DFT results

formula	symmetry	functional	result	measured
NbReSi	P-62m	r2SCAN meta-GGA	interband imaginary permittivity ε″ at 0.5 eV 56; interband imaginary permittivity ε″ at 0.75 eV 39; interband imaginary permittivity ε″ at 1 eV 33; interband imaginary permittivity ε″ at 1.25 eV 22; interband imaginary permittivity ε″ at 1.5 eV 18; interband imaginary permittivity ε″ at 2 eV 25	-
Y3In3HfSe8	R-3m	r2SCAN+rVV10	number of 4d electrons per yttrium atom in filled states 1.8; number of 5s electrons per indium atom in filled states 1.8; indium 5s band centre (filled states only, valence band top at zero) -3.75 eV; number of 5p electrons per indium atom in filled states 1.0; number of 5d electrons per hafnium atom in filled states 2.6; number of 4p electrons per selenium atom in filled states 4.6	-
germanium(II) selenide (GeSe)	I4/m	r2SCAN+rVV10 shifted to the HSE06 gap	zero-frequency electronic refractive index 3.03; clamped-ion dielectric permittivity ε(∞) 9.19; RI at 589 nm 3.73; optical birefringence (λ → ∞) 0.207; Δn(589 nm) 0.610; direct absorption edge (α = 1 μm⁻¹) 1.82 eV	GeSe (Pnma): refractive index 4.25 (at 589 nm)
Fr3PaTe4	Cmmm	r2SCAN+rVV10	mean atoms-in-molecules (AIM) charge on Fr 0.76 e; mean atoms-in-molecules (AIM) charge on Pa 1.93 e; mean atoms-in-molecules (AIM) charge on Te -1.05 e	-
BaPdH2Cl8	P-1	r2SCAN+rVV10	formation energy relative to the convex hull 23 meV atom⁻¹; cohesive energy 3.03 eV atom⁻¹; ρ 3.35 g/cm^3	-
InCrO3	Pnma	r2SCAN+U	average spin moment per Cr atom including induced moments 3 Bohr magnetons	-
Bi2SnSe4	R-3m	r2SCAN+rVV10	principal component of the electric field gradient at the bismuth site -0.31 ×10²¹ V/m²; Bi quadrupolar asymmetry parameter η_Q 0.00; magnitude of C_Q(Bi) 3.13 MHz; Bi NQR frequency ν_NQR (highest line) 0.522 MHz; principal component of the electric field gradient at the tin site 0.00 ×10²¹ V/m²	-
Pd8AgGe2	Immm	r2SCAN meta-GGA	cell volume per atom 15.3 Å³/atom	-
AgAlP2S6	C2	HSE06 hybrid DFT	computed direct gap E_g^dir 3.17 eV; computed band gap including spin-orbit coupling 2.82 eV	-
La2CuFeO6	R-3	r2SCAN+U	ρ 6.94 g/cm^3	-
YCuSe2	C2/m	r2SCAN meta-GGA	shear modulus μ 28.5 GPa; elastic modulus (E) 73.2 GPa; lateral contraction ratio ν 0.28; ρ 5.56 g/cm^3; bulk modulus B 55.0 GPa; universal anisotropy index A^U 0.61	YCuSe2 (trigonal, P-3): density 5.57 g/cm³ (X-ray)
C14 Laves phase Mg2Cu3Si	-	r2SCAN meta-GGA	principal component of the electric field gradient at the magnesium site -0.73 ×10²¹ V/m²; Mg quadrupolar asymmetry parameter η_Q 0.00; magnitude of C_Q(Mg) 3.53 MHz; Mg NQR frequency ν_NQR (highest line) 1.06 MHz; principal component of the electric field gradient at the copper site -3.52 ×10²¹ V/m²; Cu quadrupolar asymmetry parameter η_Q 0.19	-